Task: estimate the DFT (PBE) result for a sheet of HfTiS4 (+1% biaxial strain in its plane).
Answer: valence band maximum below the vacuum level 6.21 eV

Q: What does r2SCANh give for InGaScAlO₆ in Cm?
A: The calculated band gap is 4.04 eV.

Q: What does PET-OMat-S (machine-learned potential) give for W4Mo3N7 in P-6m2 (P-6m2 order with 21% unlike pairs)?
A: The mean atomic volume is 10.3 A^3/atom.

Task: estimate the RPBE result for Cu₆GaBi in P6̄m2 (remark: doubtful: it includes the strain energy of another functional's geometry).
Answer: formation energy per atom 0.09 eV per atom